DFT results

Formula; System; Theory; Remark; Result
m-HfO₂ (111) slab in vacuum (P21/c, 5 cation layers); 1×2 lateral cell, bare surfaces; r2SCAN+rVV10; "not checked against measurements; the k-mesh can miss a band edge"; bulk-referenced electron affinity (average of the two surfaces) 2.81 eV
free-standing ZrO₂ slab (parent phase: non-polar orthorhombic Pbcn, orientation: (110), cation layers: 2); indices defined for lattice constants 5.0, 5.6, 5.2 Å, nothing adsorbed, not allowed to lower its symmetry; r2SCAN+rVV10; "not checked against measurements; the Pbcn crystal isn't quite a minimum; keeps its phase only while its symmetry is held; the k-mesh can miss a band edge"; bulk-referenced electron affinity (average of the two surfaces) 1.59 eV
m-Hf₀.₅Zr₀.₅O₂ (111) slab in vacuum (P21/c, 5 cation layers); alternately stacked Hf and Zr planes, NH replacing O at a coverage of 4 per 49 Å² cell on each face; one-shot HSE06 on r2SCAN+rVV10 orbitals and geometries; "not checked against measurements; sensitive to the arrangement of H; the k-mesh can miss a band edge"; "EA (bulk band edge, higher-vacuum-level surface) 0.95 eV; bulk-referenced electron affinity (lower-vacuum-level side) 0.92 eV"